MgNbGa2 [P4/mmm], on the lattice of MgZrGa2 by HSE06 => calculated energy band gap 0.00 eV
NaBaAgSnS4 [I-4] by HSE06 => calculated energy band gap 2.29 eV
wurtzite ZnS [P63mc], -1.6% uniaxial strain along [11-20] by HSE06 => calculated energy band gap 3.26 eV [experiment: unstrained ZnS (2H, P63mc): band gap 3.91 eV (2 K, gap at Gamma)]
Hf2MoIn [#65] by LAK => calculated energy band gap 0.00 eV